r²SCAN predicts that Lu replacing Pt (LuPt) in CaF2-type PtAl2 (1 out of 16) has a density of states within about 0.4 eV of the Fermi level of 0.358 states/eV per atom.

GGA-PBEsol gives SrCa3Zn8 (space group Cm) a density of states within about 0.4 eV of the Fermi level of 0.539 states/eV per atom.